Calculated properties

DFT (PBEsol) run on Pb5SnS3Te3 (P3m1) (remark: doubtful: the gap is so narrow that the bands may be inverted) finished: average electron effective mass = 0.13 m0
rev-vdW-DF2 run on NiPt3O8 (P-3m1, no. 164) finished: average electron effective mass = 1.82 m0
r2SCAN meta-GGA run on YSc2In2N5 (R3m, no. 160), +1.5% [0001] uniaxial strain finished: average electron effective mass = 0.41 m0
DFT (PBEsol) run on HfZrSi4C6 (Cm, no. 8) finished: average electron effective mass = 0.31 m0